| Compound | Symmetry | Method | Remark | Result |
|---|---|---|---|---|
| rhombohedral HfY3K3Se8 | R-3m, No. 166 | r²SCAN+rVV10 shifted to the HSE06 gap | - | computed onset above band gap 0.40 eV; onset of direct absorption at 10 per μm 3.35 eV; direct absorption at 589 nm 0.00 per μm; efficiency of an ideal solar cell 0.5 μm thick by direct absorption 8.2 % |
| monoclinic YTb2Cs3Se6 | C2/m, No. 12 | r²SCAN+rVV10 | 4f levels left out | energy above hull 2 meV/atom; density 5.52 g/cm³ |
| monoclinic C8H9NO3 | P21, No. 4 | r²SCAN+rVV10 | - | hole mass (normal to the bc plane) 1.6 m_e; hole mass (along b) 2.5 m_e; hole mass (along c) 8.3 m_e |
| rhombohedral Ag3Pt | R-3m, No. 166 | r2SCAN | - | absorption of a small sphere in water (400 to 700 nm) 28 μm²/μm³; absorption of a small sphere in water (700 to 1350 nm) 2.4 μm²/μm³ |
| cubic Pb3Lu | Pm-3m, No. 221 | r2SCAN | - | interband ε2 (0.5 eV) 82; interband ε2 (0.75 eV) 46; interband ε2 (1 eV) 47; interband ε2 (1.25 eV) 42; interband ε2 (1.5 eV) 35; interband ε2 (2 eV) 20 |
| orthorhombic UScCsS5 | Cmcm, No. 63 | r²SCAN+rVV10 | - | elastic constant (C11) 95.3 GPa; elastic constant (C12) 20.1 GPa; elastic constant (C13) 23.9 GPa; elastic constant (C22) 50.4 GPa; elastic constant (C23) 30.0 GPa; elastic constant (C33) 65.2 GPa |
| Ca2Ga2O2Se3 | P-3m1 | r²SCAN+rVV10 | - | mean Bader basin volume (Ca) 12.8 Å³; mean Bader basin volume (Ga) 13.0 Å³; mean Bader basin volume (O) 18.1 Å³; mean Bader basin volume (Se) 32.9 Å³ |
| orthorhombic CaRbCs2F5 | Immm, No. 71 | r2SCAN | - | volume 22 Å³/atom |